Calculated properties

Q: What does PBE give for AgCu5Sn2 (Pm) (+1% biaxial strain in the (010) plane) (remark: doubtful)?
A: The density of states within about 0.2 eV of the Fermi level is 0.279 states/eV per atom.